Computed values

[DFT-r2SCAN] YAgO2 in I41/amd: enthalpy of formation = -2.4 eV/atom
[DFT-r2SCAN] MgAl₂GeN₄ in Pmn2₁, no. 31, temperature: 300: maximum directional lattice thermal conductivity at 300 K from the Boltzmann transport equation with r2SCAN = 93.43 W m-1 K-1, isotropic average of the lattice thermal conductivity tensor at 300 K without isotopic disorder (phonon Boltzmann equation, r2SCAN meta-GGA) = 97.92 W m-1 K-1, four-phonon scattering rate of heat-carrying phonons normalized to their total rate at 300 K (Boltzmann equation, r2SCAN functional) = 1.6 %, phonon MFP at 50% of cumulative κL at 300 K from the Boltzmann transport equation with r2SCAN = 360.3 nm, lattice thermal conductivity along the a axis at 300 K from the Boltzmann transport equation with r2SCAN = 90.56 W m-1 K-1, component of the lattice thermal conductivity tensor along b at 300 K (DFT-r2SCAN, BTE) = 83.42 W m-1 K-1